compound & system & functional & shortest bond length Cu-Cu [Å] & longest bond length Cu-Cu [Å] & bond length Cu-S (to the adsorbate) [Å] \\
\hline
clean Cu(111) & surface Cu atom (bonded to 9 Cu, and to S of the adsorbate; level with the adsorbate-free surface's top heavy atom; one of 3 alike) beside adsorbed atomic S, adsorbate coverage of 1.14 per nm² & r2SCAN+rVV10 & 2.47 & 2.66 & 2.21 \\